DFT results

Compound, Space group, Theory, Result
Y4Au9Al13, P-6m2, r²SCAN, elastic modulus c11 165 GPa; elastic modulus c12 96.2 GPa; elastic modulus c13 88.3 GPa; elastic modulus c33 168 GPa; elastic modulus c44 56.2 GPa
La3Ru2Ge4, C2/m, r²SCAN, elastic modulus c44 31.4 GPa; elastic modulus c55 42.6 GPa; elastic modulus c66 57.5 GPa; elastic modulus c15 12.8 GPa; elastic modulus c25 0.5 GPa; elastic modulus c35 -12.9 GPa
CsCeSiSe4, "P212121, No. 19", r2SCAN+rVV10, elastic modulus c11 36.2 GPa; elastic modulus c12 12.6 GPa; elastic modulus c13 10.9 GPa; elastic modulus c22 54.2 GPa; elastic modulus c23 9.6 GPa; elastic modulus c33 41.5 GPa
C6H16N2O7P2Zn, "P-1, No. 2", r2SCAN+rVV10, elastic modulus c11 84.3 GPa; elastic modulus c12 31.6 GPa; elastic modulus c13 26.7 GPa; elastic modulus c22 40.6 GPa; elastic modulus c23 13.7 GPa; elastic modulus c33 40.6 GPa
Ca3PdGa3Ge2, "P-62m, No. 189", r²SCAN, elastic modulus c11 113 GPa; elastic modulus c12 38.3 GPa; elastic modulus c13 40.9 GPa; elastic modulus c33 139 GPa; elastic modulus c44 59.9 GPa
WO3, Cmcm, r²SCAN, elastic modulus c11 217 GPa; elastic modulus c12 109 GPa; elastic modulus c13 113 GPa; elastic modulus c22 209 GPa; elastic modulus c23 97.6 GPa; elastic modulus c33 413 GPa
HfZr3N, "Pmn21, No. 31", r²SCAN, elastic modulus c44 55.7 GPa; elastic modulus c55 74.9 GPa; elastic modulus c66 42.1 GPa
NdCu4Ag, "F-43m, No. 216", r²SCAN, elastic modulus c11 165 GPa; elastic modulus c12 85.2 GPa; elastic modulus c44 34.1 GPa
LaPdZn, Pnma, r²SCAN, elastic modulus c11 90.5 GPa; elastic modulus c12 63.8 GPa; elastic modulus c13 54.9 GPa; elastic modulus c22 107 GPa; elastic modulus c23 88.8 GPa; elastic modulus c33 105 GPa
C10H12O4, P-1, r2SCAN+rVV10, elastic modulus c44 3.7 GPa; elastic modulus c55 23.9 GPa; elastic modulus c66 5.5 GPa; elastic modulus c14 0.1 GPa; elastic modulus c15 -16.4 GPa; elastic modulus c16 0.9 GPa
CaUMo4O16, P2/c, r²SCAN, elastic modulus c11 117 GPa; elastic modulus c12 27.4 GPa; elastic modulus c13 32.7 GPa; elastic modulus c22 162 GPa; elastic modulus c23 86.1 GPa; elastic modulus c33 219 GPa
Ba3Zn9Al2, "Immm, No. 71", r²SCAN, elastic modulus c44 30.2 GPa; elastic modulus c55 16.6 GPa; elastic modulus c66 29.7 GPa
Sc2Au, "Pnma, No. 62", r²SCAN, elastic modulus c44 51.9 GPa; elastic modulus c55 19.6 GPa; elastic modulus c66 45.6 GPa
MnInAlTe4, "I-4, No. 82", r2SCAN+rVV10, elastic modulus c16 -0.1 GPa
SrAlNbO5, "C2/c, No. 15", r²SCAN, elastic modulus c44 39.2 GPa; elastic modulus c55 99.9 GPa; elastic modulus c66 61.0 GPa; elastic modulus c15 60.7 GPa; elastic modulus c25 10.4 GPa; elastic modulus c35 -19.6 GPa
LaRh2Si2, "I4/mmm, No. 139", r²SCAN, elastic modulus c11 245 GPa; elastic modulus c12 116 GPa; elastic modulus c13 87.6 GPa; elastic modulus c33 151 GPa; elastic modulus c44 100 GPa; elastic modulus c66 123 GPa